[r2SCAN on HSE06 geometries] α-Al2O3 (R-3c), Mg on Al's site next to N on O's site, charge -1, spin 1/2, about C1 symmetry, nucleus: Al with 5 O at 1.88 to 1.97 Å and 1 N at 1.96 Å, 1.96 Å from the atom with the most spin: e²qQ/h of ²⁷Al = -5.00 MHz, atomic spin population (Voronoi partitioning) = -0.001 electrons
[r2SCAN on HSE06 geometries] wurtzite AlN, Zn at the Al position next to Ga at the Al position, charge 0, spin 1/2, about Cs symmetry, nucleus: Al with 4 N at 1.87 to 1.90 Å, 1.9 Å from the atom with the most spin: e²qQ/h of ²⁷Al = 4.32 MHz, atomic spin population (Voronoi partitioning) = -0.004 electrons